Within DFT-HSE06, the (0 0 1) face of Au3 Cu2 (Immm, no. 71) (film 22.5 angstroms in thickness) is found to have a N(E) within ~0.2 eV of E_F of 0.237 states/eV per atom. Within r2SCAN+rVV10, the (1 0 1) face of Cu4 La5 Zn1 (P4/mmm, no. 123) (film 10.6 angstroms in thickness) is found to have a N(E) within ~0.2 eV of E_F of 0.867 states/eV per atom. Within DFT-HSE06, the (1 1 0) face of Al8 Rh1 (I4/mmm, no. 139) (film 11.9 angstroms in thickness) is found to have a N(E) within ~0.2 eV of E_F of 0.442 states/eV per atom. Within DFT-r2SCAN, the (0 1 0) face of C1 Cr3 (Pnma, no. 62) (film 9.9 angstroms in thickness) is found to have a N(E) within ~0.2 eV of E_F of 0.955 states/eV per atom. Within DFT-r2SCAN, the (1 0 0) face of Cu1 In1 Ni2 (I-4m2, no. 119) (film 3.7 angstroms in thickness) is found to have a N(E) within ~0.2 eV of E_F of 0.974 states/eV per atom. Within DFT-r2SCAN, In1 Pt2 Y1 (P2_1/m, no. 11) (remark: doubtful) is found to have a N(E) within ~0.2 eV of E_F of 0.481 states/eV per atom. The (11-20) face of C2 P1 Sb1 Ti4 (P-6m2, no. 187) (film 7.9 angstroms in thickness) was studied in DFT-HSE06, where its N(E) within ~0.2 eV of E_F equals 0.302 states/eV per atom. Within r2SCAN+rVV10, the (1 1 0) face of Au1 In2 Pd1 (Fm-3m, no. 225) (film 9.4 angstroms in thickness) (remark: doubtful) is found to have a N(E) within ~0.2 eV of E_F of 0.372 states/eV per atom.